Simulation summary

| Formula | Symmetry | Theory | Remark | Energy of mixing from Li2O and Na2O in the Fm-3m structure [meV/atom] |
|---|---|---|---|---|
| cubic LiNaO | F4̄3m | DFT-LDA | doubtful: the cell and its end members may not have kept one structure | 127.8 |